Simulation summary

Q: What does SCAN+rVV10 give for Ga3 Hg1 Ir4 (space group P4/mmm, tetragonal)?
A: The mean density of states in a window of roughly ±0.2 eV centred on E_F is 0.368 states/eV per atom.

Q: What does MACE-MPA-0 (machine-learned potential) give for Au1 Ga6 Sr1 (space group P4/mmm, tetragonal)?
A: The elastic stiffness constant C44 is 30.47 GPa, the Voigt-Reuss-Hill Poisson ratio ν_VRH is 0.316, the speed of sound (longitudinal, polycrystalline) is 3.584 km s⁻¹, the polycrystalline transverse sound velocity is 1.860 km s⁻¹ and the θ_D from the mean sound velocity is 224.4 K.

Task: estimate the GW (G0W0@r2SCAN) result for Al1 Ga4 In1 N6 (space group Cmmm, orthorhombic) (-1.6% uniaxial strain along [001]).
Answer: theoretical bandgap energy 1.37 eV

Q: What does revTPSS give for Cs2 O6 Pd1 Te1 (space group P-3m1, trigonal)?
A: The volume is 19.6 Å³/atom.

Task: estimate the PET-MAD-S 1.6 (machine-learned potential) result for Cd1 Pb1 S2 (space group I-42d, tetragonal).
Answer: volume 26.7 Å³/atom

Q: What does PET-OMat-S (machine-learned potential) give for Pb1 Se2 Te3 Zn4 (space group I-4m2, tetragonal)?
A: The ΔE_f is -0.46 eV per atom.

Q: What does rVV10 give for Mo1 Nb1 S6 Ti1 (space group P3m1, trigonal)?
A: The volume is 19.3 Å³/atom.

Task: estimate the GGA-PBEsol result for Fe2 Mn1 Ni1 (space group P4/mmm, tetragonal) (-0.8% biaxial strain in the (001) plane) (remark: doubtful).
Answer: mean density of states in a window of roughly ±0.2 eV centred on E_F 1.073 states/eV per atom, average Fermi velocity 3.115 10⁵ m/s, spin polarisation near the Fermi level 6.87 %, largest local magnetic moment (spin contribution) 1.781 μB, total energy per atom referenced to zero strain 1.274 meV/atom and half-trace of the in-plane stress tensor (compression negative) -2.728 GPa